DFT results

Q: What does r2SCAN give for a copper-on-platinum substitution (4-fold site) in Al4AuPt3Y2 [P-4m2] (site fraction 1/12)?
A: The substitutional energy is 1.54 eV.

Q: What does PET-MAD-S 1.6+D3(BJ) (machine-learned potential) give for an yttrium-on-tellurium substitution (site 3 of 3) in α-As2Te3 [C2/m] (site fraction 1/18)?
A: The substitutional energy is -2.48 eV.